Simulation summary

| Crystal | System | Functional | Remark | Cross-section at the top of the only O K-edge NEXAFS peak [Mb] |
|---|---|---|---|---|
| amorphous InGaZnO4 (cooled at 270 K/ps) | O atom (of a hydroxyl; neighbours Ga at 2.00 Å (which has 4 O), Zn at 2.04 Å (4 O), Zn at 2.10 Å (4 O); H at 0.983 Å; 0.98 Å from the defect) at interstitial H (charge +1; as a hydroxyl; nearest metals Ga at 2.4 Å, Zn at 2.4 Å, Zn at 2.6 Å, Zn at 2.9 Å and Zn at 3.2 Å), 1 eV broadening, energy scale calibrated to ZnO's measured peak | r²SCAN with a full core hole | not checked against measurements; a learned potential made the glass | 1.66 |